Calculated properties

r²SCAN+rVV10 gives a top La atom (originally bonded to 9 F) carrying 1 en (en = ethylenediamine) on LaF3(0001) surface (1.33 nm² cell) a Bader charge on La of 2.37 e, a Σq_Bader over the ligands of 0.13 e, a Δz(La), outward positive of 0.05 Å, a smallest bond length linking the lanthanum atom to the surface of 2.42 Å and a remaining surface coordination of the La atom, ligands excluded of 9.
r²SCAN+rVV10 gives a top La atom (originally bonded to 6 O) carrying 3 Cl and 1 PEt3 (the surface has 3 H on its O atoms) on clean h-La2O3(0001) (1.20 nm² cell) (remark: a state may be metastable) a Bader charge on La of 2.10 e, a Σq_Bader over the ligands of -2.31 e, a Δz(La), outward positive of 0.75 Å, a smallest bond length linking the lanthanum atom to the surface of 2.28 Å and a remaining surface coordination of the La atom, ligands excluded of 3.